Compound, System, Functional, Remark, Total adsorption energy of the two co-adsorbed reactants (negative for exothermic adsorption) [eV], ΔE_rxn with reactants and products at infinite separation [eV], "Reaction energy ΔEr (free reactants to adsorbed products, desorption excluded) [eV]", Desorption energy E_des of the volatile product [eV]
"(OH + H)/Ge(100)-(2×1) (one pair on each dimer, every OH on the same side of the row)", "etch step (*Ge)2(*GeH)Ge(OH) + HF(g) + H2O(g) → (*Ge)2GeF(OH) + *GeH2 + H2O(g) (HF breaking the Ge-Ge dimer bond, with H2O as the proton's relay), Ge with initial-state bonds to O at 1.80 Å and to Ge at 2.44, 2.45 and 2.51 Å, 2.51 Å bond cleaving, in a 1.28 nm² cell", rev-vdW-DF2//r2SCAN+rVV10, not checked against measurements, -1.55, -0.48, -1.03, 0.55